Simulation summary

When monoclinic Zn₂GeSiN₄ (space group Pc) is calculated with DFT (PBEsol), the hole eff. mass (directional harmonic avg.) is 1.062 m0.
When SrAl2TiO6 (space group P4/mmm) is calculated with DFT (r2SCAN), the hole eff. mass (directional harmonic avg.) is 0.667 m0.
When cubic perovskite lead metastannate (space group Pm3̄m) is calculated with DFT (PBEsol) (remark: doubtful), the hole eff. mass (directional harmonic avg.) is 1.453 m0.
When defect chalcopyrite cadmium gallium selenide (biaxial ε_∥ = -0.75%, (110) plane) is calculated with DFT (r2SCAN), the hole eff. mass (directional harmonic avg.) is 0.376 m0, the elastic strain energy is 0.851 meV per atom and the mean in-plane normal stress in the tension-positive convention is -0.579 GPa.
We ran r2SCAN+D3(BJ) on Cs2Ge2Cl3Br3 (space group Cm) (at 2 GPa) and found that its hole eff. mass (directional harmonic avg.) is 0.034 m0.
We ran LAK on tetragonal CsPbClBr₂ (space group P4/mmm) and found that its hole eff. mass (directional harmonic avg.) is 0.234 m0.
When tetragonal lithium hydroxide (space group P4/nmm) (biaxial ε_∥ = -1%, (001) plane) is calculated with r2SCAN+D3(BJ), the hole eff. mass (directional harmonic avg.) is 1.824 m0, the elastic strain energy is 0.768 meV per atom and the mean in-plane normal stress in the tension-positive convention is -0.860 GPa.
We ran GFN1-xTB (tight binding) on wurtzite boron phosphide (biaxial ε_∥ = +1%, (0001) plane) and found that its hole eff. mass (directional harmonic avg.) is 0.285 m0, its elastic strain energy is 3.121 meV per atom and its mean in-plane normal stress in the tension-positive convention is 4.102 GPa.
We ran DFT (PBE) on tetragonal CsPbBrCl₂ (space group P4/mmm) and found that its hole eff. mass (directional harmonic avg.) is 0.200 m0.
We ran rev-vdW-DF2 on ZnGeO2 (space group Cmc21) and found that its hole eff. mass (directional harmonic avg.) is 0.723 m0.
When CrF2 (space group P21/c) (+2.25% uniaxial strain along [100], other dimensions held) is calculated with DFT (PBE) (remark: doubtful), the hole eff. mass (directional harmonic avg.) is 6.447 m0.
When rhombohedral InBN₂ (space group R3m) (P = 10 GPa) is calculated with DFT (PBEsol), the hole eff. mass (directional harmonic avg.) is 0.379 m0.
When tetragonal HfSnSi₂O₈ (space group I4̄m2) is calculated with DFT (PBEsol), the hole eff. mass (directional harmonic avg.) is 2.275 m0.
When trigonal HgZn₃S₄ (space group P3m1) (biaxial ε_∥ = +1.5%, (0001) plane) is calculated with mBJ, the hole eff. mass (directional harmonic avg.) is 0.700 m0.
When monoclinic YSc₃GaN₅ (space group Cm) (lattice parameters set to YSc₃InN₅ values) is calculated with DFT (PBE), the hole eff. mass (directional harmonic avg.) is 0.531 m0.
We ran DFT (LDA) on rhombohedral ZnCdSSe (space group R3m) and found that its hole eff. mass (directional harmonic avg.) is 0.230 m0.